First-principles data

compound & system & functional & remark & ΔRA relative to the clean boundary [fΩ m²] & area-normalized resistance [fΩ m²] & ⟨R⟩, average electron reflection probability [%] & Landauer conductance per unit cross-sectional area [×10¹⁵ S/m²] \\
\hline
C-doped Σ13 (510)[001] symmetric tilt grain boundary of bcc Mo & interstitial impurity, 1.32 impurity atoms per nm² & r2SCAN + Landauer transport & this method missed its lab check on pure metals' clean boundaries; may not be converged & -0.002 & 0.586 & 42.0 & 0.7163 \\
C solute at the Σ9 (221)[1-10] STGB in fcc Cu & interstitial impurity, 2.61 impurity atoms per nm² & LAK + Landauer transport & the same calculation in r2SCAN missed its lab check on pure metals' clean boundaries & 0.172 & 0.425 & 32.6 & 0.7670 \\